Simulation summary

With r2SCAN, we obtain for HfWN2 [No. 62] a bulk modulus B of 320 GPa.

Calculations on Mg2Ir5BeB2 [No. 127] with r2SCAN yield a bulk modulus B of 239 GPa.

With r²SCAN+rVV10, we obtain for Cd2Sn2Sb3As [No. 5] a bulk modulus B of 48 GPa.

Calculations on ScPdZn2 [No. 225] with r2SCAN yield a bulk modulus B of 119 GPa.